First-principles data

| Crystal | Symmetry | Theory | Remark | Result |
|---|---|---|---|---|
| Ni8SiP2 | P-3 | DFT (r2SCAN) | - | crystal density 7.94 g/cm³; decomposition energy ΔE_d (compound minus competing phases) 19 meV per atom; E_coh per atom 4.88 eV per atom; density of states at the Fermi level 0.53 per eV per atom |
| cubic Al(111) grown on tetragonal Ca3BN3(110) | - | r2SCAN+rVV10 | - | shortest film–substrate distance 1.91 Å; interfacial dipole 2.40 eV |
| P21/c BaO2H2(001) on I-42d CuInS2(101) | - | r2SCAN+rVV10 | - | work of interfacial separation 0.802 J/m²; shortest film–substrate distance 2.07 Å; interfacial dipole -2.01 eV |
| cubic BaMoO3(100)/cubic MgS(100) | - | r2SCAN+rVV10 with HSE06 band edges | this method failed a lab check: a barrier's change between two metals on one substrate | n-type SBH 1.85 eV; p-type SBH 1.98 eV |
| K–Ga2AsSb(001) interface | - | r2SCAN with HSE06 band edges | this method failed a lab check: a barrier's change between two contacts on one III–V crystal; this method failed a lab check: a barrier's change between two nitrides or other such compounds on Si or Ge | n-type SBH -0.210 eV; p-type SBH 0.621 eV |
| orthorhombic FeAl6(111) grown on cubic Au(111) | - | r2SCAN+rVV10 | - | work of interfacial separation 2.62 J/m²; shortest film–substrate distance 2.45 Å; contact potential difference Φ(FeAl6) − Φ(Au) -0.880 eV |
| I41/a SrMoO4(001) on Pnma La2TiO5(100) | - | r2SCAN+rVV10 | - | work of interfacial separation 1.19 J/m²; shortest film–substrate distance 1.97 Å; interfacial dipole 0.524 eV |
| orthorhombic NiSi(001) grown on cubic HfRu(100) | - | r2SCAN+rVV10 | - | work of interfacial separation 4.40 J/m²; shortest film–substrate distance 2.32 Å; contact potential difference Φ(NiSi) − Φ(HfRu) 0.591 eV |
| rhombohedral KErTe2(0001) covered by hexagonal CaIn2P2(10-10) | - | r2SCAN+rVV10 with HSE06 band edges | 4f levels left out | valence band lineup (CaIn2P2 measured from KErTe2) 1.03 eV; conduction band lineup (CaIn2P2 measured from KErTe2) 0.523 eV |
| monolayer MoS2 on Au(111) | - | r2SCAN+rVV10 | - | unrelaxed separation energy per unit area 0.640 J/m²; interfacial spacing 2.79 Å; contact work function 5.25 eV; ΔE_vac on adding the sheet -0.444 eV |
| Fd-3m Bi2Ir2O7(100) on P42/mmc PtS(101) | - | r2SCAN+rVV10 | - | shortest film–substrate distance 2.34 Å; interfacial dipole -1.07 eV |
| oxygen in nickel at 650 K | - | DFT (r2SCAN) | - | Gibbs energy of GB segregation -1.44 eV; minimum segregation energy -1.78 eV; solute misfit volume 12.3 Å³ |